Within r2SCAN, a neutral nitrogen monovacancy in CNTa4 [P-3m1] (supercell size: 24 atoms) is found to have a DOS within ~0.4 eV of E_F of 0.475 states/eV per atom.
Carbon-site boron (site 1 of 6) in C3GeSi3Sn [Pm] (B doping level: 16.7%) was studied in PBE+D3, where its DOS within ~0.4 eV of E_F equals 0.072 states/eV per atom.
Fe3CoB4 (iron cobalt boride) [Pm] was studied in PBEsol, where its DOS within ~0.4 eV of E_F equals 0.746 states/eV per atom, its spin polarization near the Fermi level equals -57.81 % and its largest atomic spin magnetic moment equals 1.269 μ_B.
A neutral germanium monovacancy in C2GePb3 [P3m1] (supercell size: 24 atoms) was studied in PBE, where its DOS within ~0.4 eV of E_F equals 0.283 states/eV per atom.
BaTaO3 [R-3m] (under -2% of biaxial strain in the (111) plane) was studied in PBEsol, where its DOS within ~0.4 eV of E_F equals 0.221 states/eV per atom.
Within WC, molybdenum-site tantalum in Ti-Mo compound TiMo [Pm-3m] (1 out of 16) is found to have a DOS within ~0.4 eV of E_F of 1.434 states/eV per atom.
A neutral N interstitial in Ga2NP [P3m1] (36-atom cell) was studied in PBEsol, where its DOS within ~0.4 eV of E_F equals 0.153 states/eV per atom.
cubic NSc was studied in rev-vdW-DF2, where its DOS within ~0.4 eV of E_F equals 0.037 states/eV per atom.